{"compound": "GaLa2N3 (001) surface", "space_group": "C2/c", "system": "11.9 Å slab", "method": "r2SCAN", "computed min. direct gap [eV]": 1.973}
{"compound": "CaZnO2", "space_group": "Pnma", "system": "(001) surface, 5.3 Å film", "method": "PBEsol", "valence band maximum below the vacuum level [eV]": 5.83}
{"compound": "V2S", "space_group": "P4/nmm", "system": "two-dimensional structure, 3 layers thick", "method": "HSE06+D3(BJ)", "density of states N(E) averaged over approximately E_F ± 0.2 eV [states/eV per atom]": 0.514}
{"compound": "MnP-type iron arsenide (001) surface", "space_group": "Pnma", "system": "8.9 Å slab", "method": "r2SCAN", "remark": "not the ground state; doubtful", "work function [eV]": 4.92}